Computed values

compound & space group & case & method & remark & result \\
\hline
InB₇N₈ & Amm2 & - & DFT (LDA) & doubtful & hole mass (harmonic mean over directions) 1.077 m_e \\
K₂Li₂TeSe₃ & P3m1 & at 0.5 GPa & GLLB-SC & - & hole mass (harmonic mean over directions) 0.992 m_e \\
PbCdSb₄O₁₂ & P3̄1m & - & vdW-DF-C09 & - & hole mass (harmonic mean over directions) 1.387 m_e \\
Mg₆N₂PSb & P4/mmm & - & mBJ & - & hole mass (harmonic mean over directions) 0.319 m_e \\
hafnon (hafnium silicate) & - & +1.2% [100] uniaxial strain & DFT-PBEsol & - & hole mass (harmonic mean over directions) 2.224 m_e \\
GeSi₂N₄ & Pm & under biaxial strain of +0.5% in the (100) plane & GFN1-xTB (tight binding) & - & hole mass (harmonic mean over directions) 1.933 m_e; energy relative to the unstrained cell 0.547 meV/atom; mean in-plane stress, positive in tension 1.472 GPa \\
Mg₃CdGe₂Si₂N₈ & P1 & - & DFT-PBEsol & - & hole mass (harmonic mean over directions) 1.161 m_e \\
InGa₂Al₂As₅ & Cm & - & revTPSS & - & hole mass (harmonic mean over directions) 0.156 m_e \\